Calculated properties

With r2SCAN, we obtain for cleavage fracture on a (001) plane decorated with Co_Mo substitutional defects in molybdenum disilicide (MoSi2) [I4/mmm] (C11b-type structure, Co coverage 2.44 nm⁻² (1 per 4 in-plane primitive cells), neutral supercell, cut across a 1.33 Å interplanar gap, both faces Si-terminated) an unrelaxed separation energy at an opening displacement of 2.2 Å of 4.195 J/m^2 and a rigid separation energy in the large-separation limit of 4.521 J/m^2. Calculations on cleavage fracture on a (0001) plane decorated with Hf_Ru substitutional defects in ruthenium (Ru) [P63/mmc] (Hf coverage 3.95 atoms nm⁻² or 1 per 4 primitive 1×1 cells, no net cell charge, cleavage through a 2.13 Å interlayer gap) with r2SCAN yield an unrelaxed separation energy at an opening displacement of 2.2 Å of 5.082 J/m^2 and a rigid separation energy in the large-separation limit of 5.594 J/m^2. Calculations on cleavage through a sheet of interstitial O in the (111) plane of Rh [Fm-3m] (4.0 O per nm² or 1 per 4 primitive cells of the plane, neutral cell, cut between atomic planes 2.19 Å apart) with r2SCAN (remark: r2SCAN probably overstates the clean faces' magnetism) yield an unrelaxed separation energy at an opening displacement of 0.25 Å of 0.384 J/m^2, an unrelaxed separation energy at an opening displacement of 0.38 Å of 0.719 J/m^2, an unrelaxed separation energy at an opening displacement of 0.45 Å of 0.903 J/m^2, an unrelaxed separation energy at an opening displacement of 0.65 Å of 1.397 J/m^2, an unrelaxed separation energy at an opening displacement of 0.9 Å of 1.898 J/m^2 and an unrelaxed separation energy at an opening displacement of 1.4 Å of 2.501 J/m^2. With r2SCAN, we obtain for cleavage on the (100) plane of RhSi [P213] (B20 structure, cut between atomic planes 1.43 Å apart, with Rh and Si outermost on both sides) an unrelaxed separation energy at an opening displacement of 1.4 Å of 2.568 J/m^2, an unrelaxed separation energy at an opening displacement of 1.9 Å of 2.940 J/m^2, an unrelaxed separation energy at an opening displacement of 2.6 Å of 3.180 J/m^2, an unrelaxed separation energy at an opening displacement of 3.6 Å of 3.299 J/m^2 and a rigid separation energy in the large-separation limit of 3.344 J/m^2. Calculations on decohesion between adjacent (111) planes in aluminum phosphide (AlP) [F-43m] (cleaved between atomic layers 2.37 Å apart, one surface Al-terminated and the other P-terminated) with r2SCAN yield an unrelaxed separation energy at an opening displacement of 0.15 Å of 0.097 J/m^2, an unrelaxed separation energy at an opening displacement of 0.3 Å of 0.326 J/m^2, an unrelaxed separation energy at an opening displacement of 0.45 Å of 0.621 J/m^2, an unrelaxed separation energy at an opening displacement of 0.6 Å of 0.944 J/m^2, an unrelaxed separation energy at an opening displacement of 0.64 Å of 1.032 J/m^2 and an unrelaxed separation energy at an opening displacement of 0.8 Å of 1.380 J/m^2. Calculations on decohesion between adjacent (111) planes in tantalum nitride (TaN) [Fm-3m] (cleaved between atomic layers 1.27 Å apart, one surface Ta-terminated and the other N-terminated) with r2SCAN (remark: in r2SCAN the structure is unstable, or nearly so, even before it's strained) yield an unrelaxed separation energy at an opening displacement of 0.15 Å of 0.154 J/m^2, an unrelaxed separation energy at an opening displacement of 0.3 Å of 0.544 J/m^2, an unrelaxed separation energy at an opening displacement of 0.45 Å of 1.091 J/m^2, an unrelaxed separation energy at an opening displacement of 0.6 Å of 1.716 J/m^2, an unrelaxed separation energy at an opening displacement of 0.8 Å of 2.555 J/m^2 and an unrelaxed separation energy at an opening displacement of 1.05 Å of 3.465 J/m^2.